Computed values

- α-cristobalite SiO2(101) with 4.9 NH2 per nm², etch step (*O)3Si(NH2) + HF(g) + H2O(g) → (*O)2SiF(NH2) + *OH + H2O(g) (HF breaking the Si-O back bond, with H2O as the proton's relay), 1.63 nm² cell: r²SCAN+rVV10 (remark: the surface is metastable, as it has a lower form) zero-point correction to the activation barrier (from the adsorbed state) -0.09 eV, zero-point correction to the transition-state energy (relative to the separated reactants) 0.12 eV, zero-point correction to the co-adsorption energy of both molecules before reaction 0.20 eV, zero-point correction to the reaction energy (from the separated reactants to the separated products) 0.13 eV
- 4H-SiC(0001) with a single hydrogen atom chemisorbed on each first-layer Si atom, etch step (*C)3Si• + HCl(g) → (*C)3SiCl + H(g) (the dangling bond taking Cl from HCl), 0.98 nm² cell: r²SCAN+rVV10 (remark: on the hexagonally stacked one of this polytype's two terraces) zero-point correction to the activation barrier (from the adsorbed state) -0.10 eV, zero-point correction to the transition-state energy (relative to the separated reactants) -0.08 eV, zero-point correction to the adsorption energy before reaction 0.02 eV, zero-point correction to the reaction energy (from the separated reactants to the separated products) -0.13 eV
- amorphous HfO2 surface with an F coverage of 6.7 nm⁻², ligand transfer F* + CCl4 → Cl* + CFCl3, which hands Cl to a top Hf atom (originally bonded to 5 F and 1 O), 1.19 nm² cell: r²SCAN+rVV10 (remark: its electronic state is in doubt; one patch of a glass that a learned potential made; the saddle may be that of another motion; the surface is metastable, as it has a lower form) zero-point correction to the activation barrier (from the adsorbed state) 0.00 eV, zero-point correction to the transition-state energy (relative to the separated reactants) 0.02 eV
- H-passivated Si(110), reaction H* + H* → H2(g) (recombinative desorption) at two top atoms that face each other across a trough (Ge-H and Ge-H), 1.25 nm² cell: r²SCAN+rVV10 zero-point correction to the activation barrier -0.09 eV, zero-point correction to the reaction energy (to the separated products) -0.14 eV
- amorphous Si3N4 surface terminated with 4.3 NH2 and 4.3 NH per nm², etch step (*N)SiF3 + HF(g) → *NH + SiF4(g) (HF breaking the last Si-N back bond, with a neighbouring group of the surface as the proton's relay; once the site has reacted with 2 HF), at the Si that starts bonded to F at 1.57, F at 1.58, F at 1.59 and N at 1.68 Å, whose 1.68 Å bond breaks, 1.16 nm² cell: r²SCAN+rVV10 (remark: one patch of a glass that a learned potential made; one site of one small amorphous model; the reference surface relaxed to a lower form; the surface is metastable, as it has a lower form) zero-point correction to the activation barrier (from the adsorbed state) -0.01 eV, zero-point correction to the transition-state energy (relative to the separated reactants) 0.05 eV, zero-point correction to the adsorption energy before reaction 0.06 eV
- Ge(100)-(2×1) with one OH and one H per dimer, all OH on the same side of the dimer row, reaction O-H* + SiH2Cl2 → O-SiH2Cl* + HCl (first ligand exchange), 1.28 nm² cell: r²SCAN+rVV10 zero-point correction to the activation barrier (from the adsorbed state) -0.01 eV, zero-point correction to the transition-state energy (relative to the separated reactants) 0.04 eV, zero-point correction to the adsorption energy before reaction 0.04 eV, zero-point correction to the reaction energy (from the separated reactants to the separated products) -0.09 eV
- otherwise H-covered Si(001)-2×1, reaction Si3H8(g) → Si3H7* + H* (dissociative adsorption) at neighbouring atoms of two dimers in one row (bare Si and bare Si), 2.36 nm² cell: r²SCAN+rVV10 zero-point correction to the activation barrier (from the adsorbed state) -0.03 eV, zero-point correction to the transition-state energy (relative to the separated reactants) -0.01 eV, zero-point correction to the adsorption energy before reaction 0.01 eV, zero-point correction to the reaction energy (from the separated reactants to the product) 0.04 eV
- bare amorphous Al2O3, ligand transfer O* + COF2 → O-COF* + F*, which hands F to a top Al atom (originally bonded to 3 O), 1.11 nm² cell: r²SCAN+rVV10 (remark: one patch of a glass that a learned potential made; the saddle covers only a later part of the step) zero-point correction to the activation barrier (from the adsorbed state) -0.02 eV, zero-point correction to the transition-state energy (relative to the separated reactants) 0.04 eV
- AlAs(110) (clean surface), reaction Te(C2H5)2(g) → TeC2H5* + C2H5* (dissociative adsorption; TeC2H5 goes to the As atom and C2H5 to the Al atom) at two bonded surface atoms (bare Al and bare As), 1.36 nm² cell: r²SCAN+rVV10 zero-point correction to the activation barrier (from the adsorbed state) -0.09 eV, zero-point correction to the transition-state energy (relative to the separated reactants) -0.07 eV, zero-point correction to the adsorption energy before reaction 0.02 eV, zero-point correction to the reaction energy (from the separated reactants to the product) -0.02 eV
- (-111) face of β-ZrF4, ligand transfer F* + AlH(CH3)2 → H* + AlF(CH3)2, which hands H to a top Zr atom (originally bonded to 6 F), 1.80 nm² cell: r²SCAN+rVV10 zero-point correction to the activation barrier (from the adsorbed state) -0.03 eV, zero-point correction to the transition-state energy (relative to the separated reactants) 0.09 eV, zero-point correction to the adsorption energy before reaction 0.12 eV, zero-point correction to the reaction energy (from the separated reactants to the separated products) 0.01 eV